r2SCAN+rVV10 gives a 4-layer stack of BN in Ab Ca Ac Ca stacking (sites lettered from the bottom, anions in capitals) (remark: not checked against measurements) a VBM relative to the vacuum level above (at 0.93 of the way from Γ to K) of -6.089 eV, a fraction of the VBM state localized on layer 1 from the bottom of 2 %, a fraction of the VBM state localized on layer 2 from the bottom of 22 %, a fraction of the VBM state localized on layer 3 from the bottom of 44 %, a fraction of the VBM state localized on layer 4 from the bottom of 33 % and a vacuum-aligned CBM at M (top-side vacuum reference) of -1.183 eV. rev-vdW-DF2 predicts that antiparallel bilayer SnSe₂ with AbC AcB stacking (anion sites in capitals, lowest plane first, at a biaxial strain of -2%) (remark: not checked against measurements) has a VBM relative to the vacuum level above of -5.884 eV and an E_C − E_vac,top of -5.450 eV.